Calculations on the C54 TiSi2(001) / fcc Rh(111) junction (listed from the bottom up, matched at 1:3 surface cells, strained by up to 1.3%, close-packed rows parallel, with a the shortest axis and c the longest) with RPBE (remark: the same calculation in r2SCAN missed its lab check; an idealized interface) yield a work of adhesion of Rh on TiSi2 of 4.32 J/m^2.
Calculations on the fcc Cu/MnP-type PdSi interface with (111)/(010) orientation (listed from the bottom up, matched at 24:4 surface cells, strained by up to 1.4%, each crystal's close-packed rows turned from the last one's by 5°) with DFT (PBEsol) (remark: the same calculation in r2SCAN missed its lab check; an idealized interface) yield a work of adhesion between lower copper and upper PdSi of 2.60 J/m^2.
Calculations on the coincidence interface of Pnma NiSi(010) with Ta-terminated WC-type TaN(0001) (matched at 5:19 surface cells, rotated by 7.4°, TaN strained by 3.5% and -3%) with r2SCAN+rVV10 (remark: the same calculation in r2SCAN missed its lab check; an idealized interface; the partner is strained, as a thick film wouldn't be; a lower structure may exist) yield a W_ad of 5.11 J/m^2 and a work of separation, with each side retaining its own interfacial atoms of 5.15 J/m^2.
Calculations on the coincidence interface of Cu(111) with O-terminated α-quartz SiO2(0001) (matched at 4:1 surface cells, rotated by 0°, SiO2 strained by 2.8% and 2.8%) with DFT (PBEsol) (remark: the same calculation in r2SCAN missed its lab check; an idealized interface; the bare oxygen-rich face may have a lower form; the clean interface may be only metastable) yield a W_ad of 3.44 J/m^2 and a work of separation, with each side retaining its own interfacial atoms of 3.95 J/m^2.
With RPBE, we obtain for the fcc Rh/MnP-type PtSi interface with (111)/(010) orientation (listed from the bottom up, matched at 16:3 surface cells, strained by up to 2.2%, each crystal's close-packed rows turned from the last one's by 8°) (remark: the same calculation in r2SCAN missed its lab check; an idealized interface) a work of adhesion between lower rhodium and upper PtSi of 2.85 J/m^2.
With RPBE, we obtain for 7 atomic planes of B1 TaN(111), Ta-terminated, between CsCl-type RhAl(110) electrodes (listed from the bottom up, matched at 8:12:8 surface cells, strained by up to 2.9%, each crystal's close-packed rows turned from the last one's by 7° then 7°) (remark: the same calculation in r2SCAN missed its lab check; an idealized interface; a layer is distorted or partly rebuilt) a W_ad between TaN and the overlying RhAl of 3.09 J/m^2.
With RPBE, we obtain for the junction of (001)-oriented rock-salt TaC with (111)-oriented face-centered cubic rhodium (listed from the bottom up, matched at 3:5 surface cells, strained by up to 2.2%, each crystal's close-packed rows turned from the last one's by 14°) (remark: the same calculation in r2SCAN missed its lab check; an idealized interface) a work of adhesion of Rh on TaC of 2.43 J/m^2.
Calculations on the coincidence interface of Cu(111) with Ti(0001) (matched at 4:3 surface cells, rotated by 30°, Ti strained by -0.6% and -0.6%) with r2SCAN+rVV10 (remark: the same calculation in r2SCAN missed its lab check; an idealized interface) yield a W_ad of 3.89 J/m^2.